1. LiHfAu2 (Fm-3m, no. 225), at 2 GPa: RPBE volume 17.9 Å³/atom